[rev-vdW-DF2] hydroxylated α-cristobalite SiO₂(101) (single silanols, 4.9 OH/nm²), band of the Si-O stretch of OH bonded to Si (mixed with the bend of OH bonded to Si; motion of the slab's own bonds; the lower in wavenumber of 2 such; 2 modes per cell) at the reacting site before the step O-H* + Ir(MeCp)(chd) → O-Ir(chd)* + MeCpH (chd = 1,3-cyclohexadiene), 1.6 nm² cell (remark: such values missed their lab check in r2SCAN+rVV10): mean harmonic wavenumber weighted by IR intensity = 879 1/cm
[r2SCAN+rVV10] otherwise H-passivated (110) surface of Si, band of the Si-H stretch of SiH bonded to three Si (2 modes per cell) at the reacting site after the step SiH2Cl2(g) → SiH2Cl* + Cl* (at two bonded surface atoms (bare Si and bare Ge)), 1.3 nm² cell (remark: the product may have lower forms): mean harmonic wavenumber weighted by IR intensity = 2182 1/cm, anharmonic frequency (Morse estimate) = 2104 1/cm, ν̃_harm with H replaced by ²H = 1569 1/cm